Simulation summary

Crystal; Symmetry; Case; Theory; Remark; Result
monoclinic ZrO2; -; substitutional Mn impurity at the Zr site (Mn_Zr), charge -1, spin 2, about C1 symmetry, nucleus: Mn with 6 O at 1.89 to 2.28 Å, part of the defect and with the most spin; HSE06 hybrid DFT; not checked against measurements; "quadrupole coupling eQVzz/h of ⁵⁵Mn -46.8 MHz; field-gradient asymmetry η 0.21"
wurtzite GaN; P63mc; Sc-Mn pair (Sc_Ga–Mn_Ga), charge 0, spin 2, about Cs symmetry, nucleus: Mn with 4 N at 1.92 to 2.04 Å, part of the defect and with the most spin; PBEsol on HSE06 geometries; not checked against measurements; quadrupole coupling eQVzz/h of ⁵⁵Mn 39.5 MHz